When MgPb3S3Se in R3m, #160 is calculated with HLE17, the average electron effective mass is 0.35 m_e.
We ran r²SCAN on HgCd4STe4 in R3m, #160 and found that its average electron effective mass is 0.05 m_e.
We ran WC on strontium lead selenide (SrPbSe2) in P4/mmm, #123 and found that its average electron effective mass is 0.14 m_e.
We ran r2SCAN+D3(BJ)-ATM on BaNaTeF in P4/nmm, #129 (remark: doubtful) and found that its average electron effective mass is 0.97 m_e.